DFT results

According to RPBE on rescaled PBEsol geometries, a surface step running in the [011] direction on the (100) facet with aluminum termination of ruthenium monoaluminide [Pm-3m] (unreconstructed, one layer high, from the vicinal (5 -1 1) surface with terraces 10.5 Å wide, second lowest-energy edge termination in PBEsol at midway chemical potentials, whose least coordinated atom is Al with 4 neighbours, with 1 more Al atom per period than the crystal and its terraces would have) (remark: the same calculation in r2SCAN+rVV10 missed its lab check) has a step formation energy per period at chemical potentials midway between the elemental limits of 1751 meV, an E_step per unit length (μ midway between the pure-element limits) of 410.0 meV/Å, a ruthenium-rich step-edge formation energy per repeat (μ_Ru at its pure-element value) of 2381 meV and an aluminum-rich step-edge formation energy per repeat (μ_Al at its pure-element value) of 1122 meV.
At the r²SCAN with semicore states level, an In atom (bonded to 5 O at 2.08 to 2.26 Å) in a-InZnO (In:Zn = 2:1) (defect-free, quenched sample 2) (remark: such values missed their lab check, which had only other elements; a learned potential made the glass) shows an indium-115 quadrupolar coupling C_Q of 144 MHz.